DFT results

crystal & symmetry & case & theory & remark & result \\
\hline
oxygen vacancy (V_O) close to the interface between amorphous ZrO$_2$ and amorphous Al$_2$O$_3$ & - & mixed Al/Zr coordination (2 Al, 1 Zr), 0.1 Å inside a-Al$_2$O$_3$ from interface 1 & HSE & one site in one model & spin-only total magnetic moment of the supercell, charge state +1 1 μ_B; minimum Al–Al distance across the vacancy (q = +1) 3.43 Å; Hirshfeld spin moment of the Zr atom carrying the most spin, charge state +1 0.32 μ_B \\
aqueous Si-O scission with HF$_2$⁻ as the etching species (Si(OH)$_2$F-OSiH$_3$ cluster for SiO$_2$) & - & no extra explicit waters, [etchant] = 1 mol/L, by an associative mechanism & ωB97M-V/SMD//B3LYP-D4 & this method missed its lab check; with so few waters the separated reactants lie too high, so the etchant seems too reactive & electronic energy of the reactant complex relative to the isolated reactants -52.9 kJ mol⁻¹; electronic energy of TS1 (Si–F bond formation) relative to the isolated reactants -44.4 kJ mol⁻¹; E$_{el}$(adduct intermediate) − E$_{el}$(separated reactants) -66.5 kJ mol⁻¹; electronic energy of TS2 (Si-O bond cleavage and H transfer) relative to the separated reactants -30.6 kJ mol⁻¹; electronic energy change from the isolated reactants to the product complex -84.8 kJ mol⁻¹ \\
H/Si(100)-(2×1) with H-Si-Si-H dimers & - & etch step (*Si)2(*SiH)Si• + Cl2(g) → (*Si)2(*SiH)SiCl + Cl(g) (the dangling bond taking Cl from Cl2), simulation cell of 1.18 nm² & r²SCAN+rVV10 & not checked against measurements; without the halogen atom's spin-orbit coupling & energy change on adsorption of the intact reactant (negative if bound) -0.30 eV \\
wurtzite ZnO with Si on 4.17% of the cation sites and compensating vacancies on 4.17% of the cation sites & - & stress-free, one quasi-random Zn44Si2O48 cell, lowest unconstrained path found for polarization reversal in 48 formula units & HSE06 on r²SCAN+rVV10 geometries & - & computed electronic band gap (at the transition state) 2.50 eV \\
monoclinic ZrO2 & P21/c & Ga on Zr's site next to a vacancy of O, charge +2, spin 1/2, on the O site with 3 Zr at a mean 2.09 Å, about C1 symmetry, nucleus: Ga with 5 O at 1.92 to 2.03 Å, part of the defect, 1.97 Å from the atom with the most spin & r²SCAN on HSE06 geometries & the isotropic part lacks core polarization; in a test radical the isotropic part was over 25% off the all-electron value & ⁶⁹Ga isotropic hyperfine coupling -80.2 MHz; Ga-69 dipolar hyperfine constant A$_{dip}$ (A∥ = A$_{iso}$ + 2A_dip) 0.83 MHz \\
TS2 for H$_3$O⁺-promoted hydrolytic cleavage of the In–P bond of In(OH)$_2$(H$_2$O)–PH$_2$, a cluster model of InP, in water & - & 2 further explicit waters, etchant at 1 mol/L, hydrolysis; at this point: In-P breaks & ωB97M-V/SMD//B3LYP-D4 & - & Wiberg index of the scissile In–P bond to the leaving group 0.12; intrinsic atomic orbital partial charge on the central indium atom 1.60 e; q$_{IAO}$(leaving P) 0.07 e \\
CH$_2$C(CH$_2$)NH$_2$ surface species on NiSi(010) with Ni and Si in the outermost layer (axis lengths b < a < c) & - & - & rev-vdW-DF2 & - & net Bader charge of the adsorbate -0.62 e; work-function difference between the surface with and without the adsorbate, one adsorbate per 1.16 nm² -1.00 eV; upper end of the adsorbate's harmonic vibrational spectrum 3463 cm⁻¹ \\
an N vacancy near the interface of SiO2 on Si3N4 (model 2) & - & 6.3 Å into the amorphous Si3N4 from interface 2, at a site bonded to 3 Si & HSE & one site in one model; the defect moves or rebonds away from this site & spin-only total magnetic moment of the supercell, charge state -3 0.00 μ_B; minimum Si–Si distance across the vacancy (q = -3) 3.17 Å \\
Ge diffusion along the coincidence interface of Cu(111) with N-terminated TiN(111) & - & matched at 4:3 surface cells, rotated by 30°, TiN strained by -2.4% and -2.4% & GGA-PBEsol & the same calculation in r2SCAN missed its lab check; an idealized interface & activation energy for diffusion along [$\bar{1}$01] (including any defect formation energy) 1.26 eV; activation energy for diffusion along [1$\bar{2}$1] (including any defect formation energy) 1.26 eV; change in diffusion activation energy from bulk to boundary (direction of lowest activation energy) -0.62 eV; E$_a$,gb(min) − E$_a$,bulk + ΔE$_{seg}$ -0.59 eV \\
non-crystalline In–Ga–Zn oxide with [In]:[Ga]:[Zn] = 2:1:2 & - & Zn atom (bonded to 4 O; 3.96 Å from the defect) at an O vacancy with one H 3.5 Å away (charge -1; as H on metal; the missing O was bonded to 2 In and 1 Zn; the metals nearest to the vacant site are In at 1.6 Å, Zn at 1.7 Å, Zn at 1.8 Å, In at 3.6 Å and Zn at 4.0 Å) & LAK on r²SCAN geometries & such values missed their lab check; a learned potential made the glass; metals trap two of the electrons, and in HSE06 such forms are almost never as stable as charge +1 & ⁶⁷Zn C_Q 19.2 MHz \\
hydroxylated wurtzite ZnO(0001) (5.6 bridging OH/nm²) & - & surface O atom (bonded to 2 H and Zn; donating an H bond to Cl, donating an H bond to O; 0.7 Å above the adsorbate-free surface's top heavy atom) beside reacted SiHCl3 (split into Cl2HSi (on O) and Cl (on Zn)), adsorbed at an areal density of 0.92/nm² & PBEsol ΔSCF on r²SCAN+rVV10 geometries & its lab check passed, but had no case like this; the slab has an unscreened polarization field; the slab's own field lowers the top's lines by roughly 0.2 eV against the substrate's; other products may be lower & E$_B$(O 1s) (adsorbate-free surface E$_{vac}$ = 0, calibrated to one experimental line) 536.22 eV; O 1s core-level shift with respect to the substrate line 2.70 eV \\
Cu & Fm-3m & Ir-H pair (Ir on Cu's site and interstitial H), 108-site supercell, 1.74 Å apart, sharing 4 host neighbours, H beside 5 Cu & PBEsol on rescaled r²SCAN geometries & not checked against measurements & E$_{bind}$ (> 0 attractive, < 0 repulsive) 0.133 eV \\